Simulation summary

Crystal  Space group  System  Theory  Remark  Result
B2Si3GeP2  C2  -  r2SCAN+SOC  doubtful: it includes the strain energy of another functional's geometry  energy of formation -0.16 eV per atom
SnBrI$_{3}$  P2$_{1}$  external pressure of 2 GPa  rVV10  without LO-TO splitting  top optical phonon 239 cm⁻¹